Within ωB97M-V//ωB97X-D3(BJ), the gas-phase dissociation RuS2⁺ (rearranged) → RuS⁺ + S (remark: not checked against measurements; unsure, as CCSD(T) disagrees; spin-contaminated; a ground state's spin is unsure) is found to have a dissociation energy at 0 K of 4.39 eV. the gas-phase dissociation PbOCl2⁻ → PbCl2 + O⁻ was studied in ωB97M-V//ωB97X-D3(BJ) (remark: not checked against measurements), where its dissociation energy at 0 K equals 3.43 eV. the dissociation of gas-phase ZrBr3⁺ into ZrBr2⁺ and Br was studied in ωB97M-V//ωB97X-D3(BJ) (remark: not checked against measurements), where its dissociation energy at 0 K equals 3.88 eV. the gas-phase dissociation HfI(NMe2)⁻ → Hf(NMe2) + I⁻ was studied in ωB97M-V//ωB97X-D3(BJ) (remark: not checked against measurements), where its dissociation energy at 0 K equals 1.42 eV.